{"compound": "SiC (silicon carbide)", "space_group": "P6_3mc", "system": "(4,2) single Shockley-type stacking fault on (0001), 6H polytype, Zhdanov stacking sequence running towards the silicon face, with the in-plane lattice under 2% biaxial compression", "method": "LDA on r²SCAN geometries", "remark": "not checked against measurements", "fault energy per unit area [mJ/m²]": 3.2}
{"compound": "BeO (beryllium oxide)", "space_group": "P6_3mc", "system": "I1-type BSF on (0001), ε∥ = +2% (biaxial, in-plane, tension positive)", "method": "HSE06 on r²SCAN geometries", "remark": "not checked against measurements", "fault energy per unit area [mJ/m²]": 56.0}